At the MEAM (force field) level, V5Co [Cmmm] shows a bulk modulus of 161 GPa.
At the HSE06 hybrid DFT level, GaAl2AsSb2 [No. 119] shows a volume of 27.0 Å³/atom.
According to DFT-LDA, an ultrathin sheet of orthorhombic copper germanate (2 layers) (remark: not the ground state) has a largest spin moment on one atom of 0.000 μB.
According to HISS+SOC, a neutral Al vacancy in Y3IrAl3SnGe [P3] (27-atom cell) has a density of states within about 0.4 eV of the Fermi level of 0.247 states/eV per atom.
At the DFT (PBEsol) level, β-osmium tetraphosphide shows an onset of strong absorption (10 per μm) of 1.878 eV, a reflectance at 589 nm of 45.45 %, a refractive index at 589 nm of 5.023, an extinction coefficient at 589 nm of 0.748, a refractive index at 193 nm of 1.969 and an extinction coefficient at 193 nm of 3.159.
At the r²SCAN+D3(BJ)-ATM level, SrRhZn [Pnma] shows a density of states within about 0.4 eV of the Fermi level of 0.450 states/eV per atom.
According to HSE06 hybrid DFT, the intermetallic Ta2VMo3(101) surface [No. 123] (11.9 Å film) has a work function of 3.71 eV.
According to DFT (PBEsol), the point defect In_Si in Rh2CuSi (rhodium copper silicide) [No. 123] (1 in 8) has a density of states within about 0.4 eV of the Fermi level of 0.567 states/eV per atom.
At the DD-r²SCANH level, the neutral point defect Va_O (next to 4 Sc) in strontium scandate (SrSc2O4) [No. 63] (42-atom cell) shows a theoretical widest gap near the Fermi level of 2.983 eV and a theoretical gap between filled and empty levels of 2.054 eV.
At the rMS-RPBEl level, the neutral point defect Va_La (next to 3 As and 3 Te) in La4AsTe3 [No. 166] (32-atom cell) shows a density of states within about 0.4 eV of the Fermi level of 0.505 states/eV per atom.
According to mBEEF, a (100) film of CaCo2P2 (about 8 Å thick (on the ordered crystal's own axes)) has a work function of 3.98 eV.
According to DFT (PBEsol), the (100) surface of Rb2CuAuCl6 [I4/mmm] (10.5 Å film) has an electron affinity of 5.43 eV.
At the r2SCAN meta-GGA level, PdPtF8 (palladium platinum fluoride) [No. 44] (remark: doubtful: the cell and its end members may not have kept one structure) shows an energy of mixing from PdF4 and PtF4 in the I41md structure of -7.290 meV/atom.
According to DFT (PBEsol), the In2Ga3P4As(100) surface [No. 44] (4.0 Å film) has a surface energy of 0.60 J/m2.
According to HSE06 hybrid DFT, SrPbPt2F12 (strontium lead platinum fluoride) [No. 166] has a theoretical band gap of 4.30 eV.
At the DFT (PBEsol) level, the (010) surface of Mn2TiS4 [Cm] (8.0 Å film) (remark: doubtful) shows a surface energy of 0.91 J/m2.
According to EAM (force field), the (110) surface of Ni2AuCu [P4mm] (3.8 Å film) has a surface energy of 1.49 J/m2.
According to TM, Sn substituting for Sb in CuSbSe [P213] (1 in 8) (remark: doubtful: it includes the strain energy of another functional's geometry) has a substitution energy of -0.53 eV.
According to DFT (PBEsol), a neutral native vanadium interstitial in Rb2VCl5Br [No. 107] (36-atom cell, from the pure elements) has a formation energy of -0.99 eV.
At the DFT-LDA level, a (100) slab of ScHf2Si2 (scandium hafnium silicide) [No. 127] (14.0 Å film) shows a density of states within about 0.2 eV of the Fermi level of 1.123 states/eV per atom.
At the DFT (PBEsol) level, the point defect Al_Ga in intermetallic Sc2Cu3Ga [No. 166] (1 in 4) shows a density of states within about 0.4 eV of the Fermi level of 0.821 states/eV per atom.
According to DFT (PBEsol), rhombohedral scandium fluoride [No. 167] has a theoretical widest gap near the Fermi level of 6.270 eV and a theoretical gap between filled and empty levels of 6.270 eV.
At the Stillinger-Weber (force field) level, Zn7S3Te2Se2 [No. 44] shows a volume of 23.2 Å³/atom.
At the vdW-DF-C09 level, Ta4Ga2N [Pbam] shows a density of states within about 0.4 eV of the Fermi level of 0.395 states/eV per atom.